Task: estimate the r2SCAN+rVV10 result for the band of the C-C stretch of CH3 bonded to C (mixed with the wag of CH2 bonded to C and Si; one mode per cell) at the reacting site after the step Si-H* + Si(nPr)(OMe)3 → Si-Si(nPr)(OMe)2* + MeOH on Si(100)-(2×1), with one H on each dimer atom (1.2 nm² cell) (remark: not checked against measurements; this method's intensities are noisy on Si and Ge, and weak ones by twofold or more; the product may have lower forms).
Answer: per-cell infrared absorption intensity for light polarized normal to the surface 0.1 km/mol

Task: estimate the DFT-PBEsol result for the band of the rock of SiH3 bonded to O (2 modes per cell) at the reacting site before the step O-SiH3* + H2O → O-SiH2(OH)* + H2 (earlier: SiH3(NiPr2) binds at O-H and loses NiPr2 as HNiPr2) on α-cristobalite SiO₂(101) surface with 4.9 single silanol groups per nm² (lateral cell size 1.6 nm²) (remark: not checked against measurements; rough, from few k-points).
Answer: IR intensity per cell summed over both in-plane directions 260 km/mol